Simulation summary

crystal, system, functional, remark, result
Cl₂-induced oxidation in water of the Ga–As linkage in a Ga(OH)₂(H₂O)–AsH₂ cluster representing GaAs, "3 more waters included explicitly, 1 mol dm⁻³ etchant, oxidation proceeds stepwise", ωB97M-V/C-PCM//B3LYP-D4, "this method missed its lab check; no saddle was found, so a constrained structure stands in for it; in ωB97M-V/SMD it lies below a neighboring minimum, so is no barrier from that side; includes the metal's uptake of water; the metal may hold too few waters", first transition-state Gibbs energy relative to separated reactants for As–Cl formation and Cl–Cl dissociation at 25 °C -4.1 kJ/mol
the aqueous cleavage of the Si-Si bond of SiF3-Si(SiH3)(GeH3)2 (a cluster model of SiGe) by HF, "3 further explicit waters, etchant at 1 mol/L, associative path", ωB97M-V/SMD//B3LYP-D4, "this method missed its lab check; in ωB97M-V/SMD it lies below a neighboring minimum, so is no barrier from that side", activation free energy ΔG‡ from the isolated reactants to TS1 at 25 °C (H transfer with formation of the Si-F bond) 27.4 kJ/mol
"Si-H scission by NH₂O⁻ (aq., Si(OSiH₃)₂(SiH₃)-H cluster for native Si oxide)", "3 additional explicit water molecules, 1 M etchant, associative mechanism", r2SCAN-D4/SMD//B3LYP-D4, "this method missed its lab check; no saddle was found, so a constrained structure stands in for it", Gibbs free energy of the first transition state (Si-O bond formation) relative to the separated reactants at 25 °C 27.1 kJ/mol
cleavage of the Si–N bond of the silicon nitride cluster model SiF₃-N(SiH₃)₂ by HF in aqueous solution, "4 additional explicit water molecules, 1 M etchant, associative mechanism", LC-ωPBE-D3(BJ)/SMD//B3LYP-D4, "this method missed its lab check; in ωB97M-V/SMD it lies below a neighboring minimum, so is no barrier from that side", activation free energy ΔG‡ from the isolated reactants to TS1 at 25 °C (H transfer with formation of the Si-F bond) 34.5 kJ/mol
aqueous reaction of HCl with the Al-silicate model cluster [Al(OH)₃-OSi(OH)₃]⁻ to break the Al-O bond, "reactants plus 3 explicit H2O, preformed etchant complex conc. 1 M, incoming group attaches to the metal first", PBE0-D3(BJ)/SMD//B3LYP-D4, "this method missed its lab check; includes the metal's uptake of water; the metal may hold too few waters; forms with a further bridge, which can be much lower, were left out", activation free energy ΔG‡ from the isolated reactants to TS1 at 25 °C (H transfer with formation of the Al-Cl bond) 10.3 kJ/mol
H₂O₂-induced oxidation in water of the Ga–N linkage in a Ga(OH)₂(H₂O)–NH₂ cluster representing GaN, "3 more waters included explicitly, 1 mol dm⁻³ etchant, oxidation proceeds stepwise", LC-ωPBE-D3(BJ)/SMD//B3LYP-D4, this method missed its lab check; includes the metal's uptake of water; the metal may hold too few waters, "relative Gibbs free energy of TS1 (Ga-O bond forming and 2 H transfers, 25 °C, separated reactants set to zero) 56.4 kJ/mol"
splitting of the silicon model compound SiF₃-SiH(SiH₃)₂ at the Si-Si bond by the HF₂⁻ anion in water, "3 additional explicit water molecules, 1 M etchant, associative mechanism", PBE0-D3(BJ)/SMD//B3LYP-D4, "this method missed its lab check; in ωB97M-V/SMD it lies below a neighboring minimum, so is no barrier from that side", activation free energy ΔG‡ from the isolated reactants to TS1 at 25 °C (H transfer with formation of the Si-F bond) 31.9 kJ/mol
the aqueous cleavage of the Si-Si bond of SiH3-SiH3 (a cluster model of silicon) by NH2O⁻, "3 further explicit waters, etchant at 1 mol/L, associative path", r2SCAN-D4/SMD//B3LYP-D4, "this method missed its lab check; no saddle was found, so a constrained structure stands in for it", Gibbs free energy of the first transition state (Si-O bond formation) relative to the separated reactants at 25 °C 23.3 kJ/mol
cleavage of the Nb–O bond by HCl in water for the NbO(OH)₂-ONbO(OH)₂ cluster model of Nb₂O₅, "reactants plus 3 explicit H2O, preformed etchant complex conc. 1 M, incoming group attaches to the metal first", PBE0-D3(BJ)/SMD//B3LYP-D4, "this method missed its lab check; includes the metal's uptake of water; the metal may hold too few waters; forms with a further bridge, which can be much lower, were left out", "Gibbs free energy of the first transition state (Nb-Cl bond formation) relative to the separated reactants at 25 °C -8.8 kJ/mol; free energy at 25 °C of the intermediate with the bond unbroken and a new non-aqua ligand on the metal centre, relative to the isolated reactants -27.7 kJ/mol; free energy of the second transition state (Nb–O bond breaking) relative to the isolated reactants at 25 °C 4.7 kJ/mol; free energy of the product complex with respect to the isolated reactants at 25 °C -10.0 kJ/mol"
"aqueous Si–O hydrolysis (cluster: SiF₃-OSi(OSiH₃)₃, model for: SiO₂, reagent: H2O, assisting species: H₃PO₄)", "3 additional explicit water molecules, 1 M etchant, associative mechanism", r2SCAN-D4/SMD//B3LYP-D4, "this method missed its lab check; no saddle was found, so a constrained structure stands in for it", Gibbs free energy of the first transition state (Si-O bond formation) relative to the separated reactants at 25 °C 27.6 kJ/mol
rupture of the Si–N linkage of Si(NH₂)₂(OH)–NH₂ (a molecular model of silicon nitride) by H₃PO₄ and H₃O⁺ acting together in water, "3 additional explicit water molecules, 1 M preassociated etchant, associative pathway", ωB97M-V/SMD//B3LYP-D4, "this method missed its lab check; no saddle was found, so a constrained structure stands in for it", Gibbs free energy of the first transition state (Si-O bond formation) relative to the separated reactants at 25 °C -21.1 kJ/mol
aqueous oxidation of the Si-Si bond of SiH3-SiH3 (a cluster model of silicon) by H2O2 with HCl, stepwise oxidation by 1 molar preassociated etchant with 3 added explicit waters, r2SCAN-D4/SMD//B3LYP-D4, this method missed its lab check; the vibrations don't confirm a saddle, Gibbs free energy of the first transition state (Si-O bond formation) relative to the separated reactants at 25 °C 130.6 kJ/mol
Hf-O bond-breaking reaction in wet etching of Hf silicate by aqueous H₃PO₄ (cluster model HfF₃-OSi(OH)₃), "3 additional explicit water molecules, 1 M etchant, pathway in which the metal first binds the incoming group", LC-ωPBE-D3(BJ)/SMD//B3LYP-D4, "this method missed its lab check; includes the metal's uptake of water; the metal may hold too few waters; forms with a further bridge, which can be much lower, were left out", "Gibbs free energy of the first transition state (Hf-O bond formation) relative to the separated reactants at 25 °C -46.0 kJ/mol; free-energy difference at 25 °C (first intermediate, with the bond intact and a non-water entering group attached to the metal, minus separated reactants) -56.0 kJ/mol"
aqueous reaction in which the HO₂⁻ anion oxidizes the germanium–silicon bond of the SiGe model cluster Ge(OH)₂F-SiH₃, "3 more waters included explicitly, 1 mol dm⁻³ etchant, oxidation proceeds stepwise", ωB97M-V/C-PCM//B3LYP-D4, "this method missed its lab check; no saddle was found, so a constrained structure stands in for it", Gibbs free energy of the first transition state (Ge-O bond formation) relative to the separated reactants at 25 °C 6.4 kJ/mol
the aqueous cleavage of the Ge-Sn bond of GeH2(OH)-SnH3 (a cluster model of GeSn) by F⁻, "3 further explicit waters, etchant at 1 mol/L, direct path with no adduct", PBE0-D3(BJ)/SMD//B3LYP-D4, this method missed its lab check, "Gibbs energy of the first transition state relative to the separated reactants (Ge-F forms, Ge-O forms and Ge-Sn breaks, 25 °C) 107.6 kJ/mol; Gibbs free energy change from the isolated reactants to the second transition state (hydrogen transfer) at 25 °C 123.4 kJ/mol"
the aqueous cleavage of the Ge-Si bond of GeH2(SiH3)-SiH3 (a cluster model of SiGe) by F⁻, "6 further explicit waters, etchant at 1 mol/L, direct path with no adduct", ωB97M-V/C-PCM//B3LYP-D4, "this method missed its lab check; no saddle was found, so a constrained structure stands in for it", "G(TS1) − G(separated reactants) for Ge-F formation and Ge-Si cleavage at 25 °C 163.3 kJ/mol; ΔG of TS2 vs. separated reactants (Ge–O formation, 25 °C) 166.5 kJ/mol"